Simulation summary

- α-cristobalite SiO2(101) with 4.9 single silanols per nm², surface O atom (bonded to Si, and to Al of the adsorbate; 0.4 Å below the adsorbate-free surface's top heavy atom; one of 2 alike) beside the adsorbed product of the step O-H* + O-AlCl2* → (O)2AlCl* + HCl (earlier: AlCl3 monomer binds at O-H and loses Cl as HCl), coverage 0.61 per nm²: PBEsol ΔSCF on r2SCAN+rVV10 geometries (remark: its lab check passed, but had no case like this; the product may have lower forms) O 1s BE (vs. E_vac of the adsorbate-free surface, one-point calibration to experiment) 537.14 eV, ΔBE(O 1s) vs. the substrate peak -0.80 eV